DFT results

At the r2SCAN level, W5P4 [I4/m] shows a Bader partial charge averaged over W sites of 0.69 e and a Bader partial charge averaged over P sites of -0.86 e.
At the r2SCAN level, Ta4SnSe8 [P6_3/mmc, No. 194] shows a Bader partial charge averaged over Sn sites of 1.03 e, a Bader partial charge averaged over Ta sites of 1.54 e and a Bader partial charge averaged over Se sites of -0.90 e.